First-principles data

Compound; System; Method; Remark; Result
subsurface nitrogen occupying an interstitial position in Sc-terminated ScSi(010); axes c < a < b, 1.7 N atoms/nm², most stable site up to 2.15 Å deep; RPBE on rescaled rev-vdW-DF2 geometries; the same calculation in rev-vdW-DF2 missed its lab check on pure metals; absorption energy (N taken from gaseous NH3 minus 3/2 H2, negative if exothermic) 0.86 eV
subsurface phosphorus occupying an interstitial position in Al-terminated Al₃Ti(110); 1.4 P atoms/nm², most stable site 2.15 to 5 Å deep; BEEF-vdW on rescaled rev-vdW-DF2 geometries; "the same calculation in rev-vdW-DF2 missed its lab check on pure metals; metastable, as a structure with a displaced host atom lies over 1 eV lower"; "absorption energy (P taken from gaseous PH3 minus 3/2 H2, negative if exothermic) 1.20 eV; energy relative to P on the surface 2.15 eV"